Computed values

At the r2SCAN level, a Zn atom (bonded to 4 O; 2.63 Å from the defect) at an O vacancy with one H 3.5 Å away (charge -1; as H on metal; the missing O was bonded to 1 In and 3 Zn; the metals nearest to the vacant site are In at 1.6 Å, Zn at 1.9 Å, Zn at 2.6 Å, Zn at 2.6 Å and Zn at 3.0 Å) in amorphous indium-zinc oxide (1:5 In:Zn) (remark: not checked against measurements; a learned potential made the glass; metals trap two of the electrons, and in HSE06 such forms are almost never as stable as charge +1; includes a lasting rearrangement of the glass; without the cell's charged background, about 0.2 eV higher per unit of positive charge; with the core hole its sign may differ) shows an initial-state zinc 1s core-electron binding energy minus its mean value in the film without defects of 0.34 eV and a Zn 1s BE shift (initial state only, same atom, defective minus pristine) of 0.40 eV. According to r2SCAN, a Zn atom (with a share of the trapped electrons; neighbours O at 1.98, 2.04 and 2.07 Å; nearest metal Zn at 2.60 Å; 1.57 Å from the defect) at an O vacancy (charge 0; the missing O was bonded to 4 Zn; nearest metals Zn at 1.6 Å, Zn at 1.9 Å, Zn at 1.9 Å, Zn at 3.0 Å and In at 3.6 Å) in amorphous In-Ga-Zn oxide (In:Ga:Zn = 1:1:4) (remark: not checked against measurements; a learned potential made the glass; with the core hole its sign may differ) has an initial-state zinc 1s core-electron binding energy minus its mean value in the film without defects of 0.70 eV and a Zn 1s BE shift (initial state only, same atom, defective minus pristine) of 0.58 eV. According to r2SCAN, a Zn atom (bonded to 4 O; 3.51 Å from the defect) at an O vacancy holding one H (charge -1; as H on metal; the missing O was bonded to 3 In; nearest metals In at 1.7 Å, In at 1.9 Å, In at 2.2 Å, In at 3.3 Å and In at 3.7 Å) in amorphous indium-zinc oxide (2:1 In:Zn) (remark: not checked against measurements; a learned potential made the glass; it may ionize in a larger cell; metals trap two of the electrons, and in HSE06 such forms are almost never as stable as charge +1; without the cell's charged background, about 0.2 eV higher per unit of positive charge; with the core hole its sign may differ) has an initial-state zinc 1s core-electron binding energy minus its mean value in the film without defects of 0.33 eV and a Zn 1s BE shift (initial state only, same atom, defective minus pristine) of 0.05 eV. At the r2SCAN level, a Zn atom (bonded to 4 O; 3.86 Å from the defect) at interstitial H (charge -1; as a hydroxyl; nearest metals Ga at 2.2 Å, Ga at 2.5 Å, Zn at 2.6 Å, Zn at 2.6 Å and Zn at 2.9 Å) in amorphous gallium-zinc oxide (1:5 Ga:Zn) (remark: not checked against measurements; a learned potential made the glass; it may ionize in a larger cell; metals trap two of the electrons, and in HSE06 such forms are almost never as stable as charge +1; without the cell's charged background, about 0.2 eV higher per unit of positive charge; with the core hole its sign may differ) shows an initial-state zinc 1s core-electron binding energy minus its mean value in the film without defects of 0.31 eV and a Zn 1s BE shift (initial state only, same atom, defective minus pristine) of 0.09 eV.